First-principles data

Task: estimate the PBEsol result for Cr$_{2}$Te$_{3}$ (P$\bar{3}$1c) ((0001)-plane biaxial strain: +3%).
Answer: out-of-plane strain normal to (0001) -2.701 %